Within r²SCAN+SOC, the neutral Zr vacancy (VZr) (8-fold site) in hexagonal Zr5Pb3P (space group P63/mcm, #193) (36-atom cell) is found to have a DOS near EF (about ±0.4 eV) of 0.564 states/eV per atom. Within r²SCAN, monoclinic FeRhS4 (space group P21/c, #14) is found to have a DOS near EF (about ±0.4 eV) of 0.633 states/eV per atom. Within HSEsol, a neutral Al vacancy in V6AlSn (space group Pm-3) (32-atom cell) is found to have a DOS near EF (about ±0.4 eV) of 0.796 states/eV per atom. Within GGA-PBEsol, a substitutional Pb impurity at the Al site (PbAl) in tetragonal Fe2AlB2 (space group P4/mbm, #127) (1 in 6) is found to have a DOS near EF (about ±0.4 eV) of 0.500 states/eV per atom, a DOS spin polarization near EF of -22.96 %, a total magnetization of the cell of 13.79 Bohr magnetons and a largest on-site spin moment of 1.197 Bohr magnetons. Within GGA-PBEsol, Pt substituting for Cu (next to 4 Ag, 4 Ni and 4 Sn) in Ni3Ag7Cu2Sn4 (space group Pm) (1 in 4) is found to have a DOS near EF (about ±0.4 eV) of 0.435 states/eV per atom. YNb2Pd9 (space group P4/mmm) was studied in GGA-PBEsol, where its DOS near EF (about ±0.4 eV) equals 0.885 states/eV per atom. Within LDA, AgSn5Sb4 (space group Fmmm) is found to have a DOS near EF (about ±0.4 eV) of 0.493 states/eV per atom. monoclinic Zr3Ir (space group C2, #5) was studied in HSE, where its DOS near EF (about ±0.4 eV) equals 0.869 states/eV per atom. Within rev-vdW-DF2, a neutral Ag-on-Ir antisite defect (AgIr) in triclinic La2IrAgZn (space group P-1, #2) (30-atom cell) is found to have a DOS near EF (about ±0.4 eV) of 0.718 states/eV per atom. Within N12, LaCu2GaGe (space group P4/nmm) is found to have a DOS near EF (about ±0.4 eV) of 0.461 states/eV per atom. orthorhombic NbPdSi (space group Pnma, #62) was studied in r²SCAN, where its DOS near EF (about ±0.4 eV) equals 0.527 states/eV per atom. A substitutional As impurity at the Se site (AsSe) (site 3 of 3) in hexagonal NbMo3S2Se6 (space group P-6m2, #187) (1 in 18) was studied in rVV10, where its DOS near EF (about ±0.4 eV) equals 0.365 states/eV per atom.